KCoO2 (Pna2_1, No. 33); r2SCAN+U; shear modulus 23 GPa; Young's modulus 62 GPa
ScTeI7 (P-1, No. 2); r2SCAN; density 4.55 g/cm³; energy above competing phases 4 meV/atom; cohesive energy 2.40 eV/atom
Sc2Fe2Ge2C (C2/m, No. 12); r2SCAN; magnetic moment 0.0 μB/atom
Zr8CrCo15 (R-3m, No. 166), double counting: fixed, bands: pbesol, kelvin: 600; PBEsol+DMFT at 600 K with a fixed double counting, paramagnetic; paramagnet's gap by DMFT 0.0 eV; mass enhancement by DMFT 1.47; electronic heat capacity coefficient γ by DMFT, per formula unit 104.7 mJ/(mol K²); lasting local moment by DMFT 0.96 μB; instantaneous local moment by DMFT 2.31 μB
Cs2Au2Sn (I4_1/amd, No. 141); HSE06; theoretical least direct gap 0.94 eV; theoretical band gap with spin-orbit coupling 0.82 eV
AgInCr4S8 (F-43m), (110) surface; r2SCAN; surface energy 0.9 J/m2
Be5P3 (I-4m2, No. 119); r2SCAN+rVV10; formation energy -0.1 eV/atom
MgGa2SiAs4 (P-42m); r2SCAN+rVV10; volume 23 Å³/atom